ordered Hf$_{0.5}$Zr$_{0.5}$O$_{2}$ (Pc, #7), W substitutional on Hf neighboring a Si substitutional on Hf, polar orthorhombic phase, Hf and Zr in alternate (001) planes, charge 0, spin 1, about C1 symmetry, nucleus: Si with 4 O at 1.65 to 1.70 Å, part of the defect, 4.15 Å from the atom with the most spin by DFT-HSE06 => site spin magnetisation (Voronoi-cell integration) 0.002 electrons
interstitial chlorine near the interface between amorphous SiO$_{2}$ and the underlying amorphous InGaZnO$_{4}$, 0.1 Å into the amorphous InGaZnO4 from interface 2, bonded to 1 O at charge +1, bonded to 1 In + 1 Si at charge -1 by HISS (remark: one site in one model; the same calculation in HSE06 missed its lab check) => effective correlation energy U for defect charge q = 0 -1.15 eV
zinc at the coincidence-lattice interface between Mo(110) and bcc Ta(110), one solute atom per 0.63 nm², matched at 9:8 surface cells, rotated by 19.5°, Ta strained by 1.1% and 1.1% by RPBE (remark: the same calculation in r2SCAN missed its lab check; an idealized interface, with no sites tried inside the Ta; an atom of the conductor has entered the other material) => change in Griffith work of interfacial separation per solute atom (Rice-Wang, negative if embrittling), solute on the molybdenum fracture surface -1.52 eV
orthorhombic germanium selenide, Ce substitutional on Ge, with the pure elements as reservoirs by r2SCAN+rVV10 with HSE06 band edges (remark: not converged with the cell's size; not checked against measurements) => energy of defect formation with the Fermi level at the gap centre -4.02 eV, most stable charge state with the Fermi level at midgap 1 e
gas-phase dissociation Ti(OMe)4(OMe2)⁻ → Ti(OMe)3(OMe2) + OCH3⁻ by ωB97M-V//ωB97X-D3(BJ) (remark: not checked against measurements) => energy change on dissociation at 0 K 2.80 eV
Ga-Zn-O in the amorphous phase (Ga:Zn at. ratio 1:1), 36 Zn atoms, defect-free, quenched sample 8 by DFT-r2SCAN (remark: not checked against measurements; a learned potential made the glass) => standard deviation of per-atom Zn 1s binding-energy shifts in the initial-state approximation 0.28 eV, lowest initial-state Zn 1s BE shift relative to the site average -0.85 eV, most positive initial-state Zn 1s chemical shift from the average binding energy of these zinc atoms 0.45 eV
AlN(0001), with three F for every four top Al atoms, recoil ejection of AlF from the surface, kick along the outward normal to the group AlF as a whole with ligands that it shared with its neighbours, which has 3 Al-N and 1 F-Al bonds to the surface and whose Al lies 1.81 Å below the highest atom, 1.00 nm² cell at 0 K by DFT-r2SCAN => pre-kick mean Al-N bond length to the surface 1.87 Å, fluorine–aluminum bond length to the surface before the kick 2.13 Å, r(Al–F) within the group, before the kick 1.84 Å, summed Bader atomic charges of the moiety before the momentum kick 1.53 e, pre-kick Bader charge of the kicked Al 2.43 e, mean Bader charge on the bonded Al neighbors before the kick 2.44 e
bare (10-10) surface of GaN, ordered monolayer of the phosphonic acid C6H6F9O3P (R-PO(OH)2 → RPO3H* + H*, R = 1H,1H,2H,2H-perfluorohexyl, H* on a surface anion), 3.04 molecules per nm², 1 per cell by r2SCAN+rVV10 on rev-vdW-DF2 geometries (remark: not checked against measurements; protons moved, so the layer isn't quite the equation's product) => per-molecule reaction energy ΔE$_{r}$ (from the uncoated surface and gaseous reactant, ΔE$_{r}$ < 0 favorable) -6.08 eV
diffusion of the interstitial O along the coincidence interface of RuAl(110) with Ti(0001), matched at 10:18 surface cells, rotated by 5.3°, Ti strained by -2.2% and -4.2% by DFT-PBEsol (remark: the same calculation in r2SCAN missed its lab check; an idealized interface; the defect probably lies lower away from the interface) => migration activation energy E$_{a}$,m parallel to [001] 1.24 eV, migration activation energy E$_{a}$,m parallel to [1-10] 1.24 eV, excess migration barrier over bulk for the easiest direction -0.14 eV, migration barrier in the easiest direction minus the bulk's, plus the segregation energy -3.22 eV
OH-terminated α-cristobalite SiO$_{2}$(101) bearing 4.9 single Si–OH groups per square nanometer, N atom (in C5H15N2O3Sn; bonded to 2 C and Sn; accepting an H bond from O; one of 2 alike) of the adsorbed product of the step O-SnMe(NMe2)2* + O3 → O-Sn(NMe2)2(OOOMe)* (earlier: SnMe(NMe2)3 binds at O-H and loses NMe2 as HNMe2), coverage 0.61 per nm² by HSE06 ΔSCF on r2SCAN+rVV10 geometries (remark: not checked against measurements; the product may have lower forms) => core-level N 1s binding-energy shift (relative to N bonded to 2 C and Sn in gaseous SnMe(NMe2)3) 1.38 eV
4H-silicon carbide, Re substitutional on C, 4H polytype, quasi-cubic (k) C site, charge +1, 2 unpaired electrons, Re relaxed off the site by DFT-r2SCAN => Re displacement from the ideal lattice site 0.94 Å
AlN in the flat-layer P6_3/mmc-type hexagonal structure (planarity imposed), with Ca on 25% and Ge on 25% of cation sites, stress-free, one quasi-random Al24Ca12Ge12N48 cell by r2SCAN+rVV10 => Al effective coordination number 4.2, d$_{mean}$(Al), bond length 1.957 Å, Ca effective coordination number 4.8, d$_{mean}$(Ca), bond length 2.282 Å, Ge effective coordination number 3.8, d$_{mean}$(Ge), bond length 1.911 Å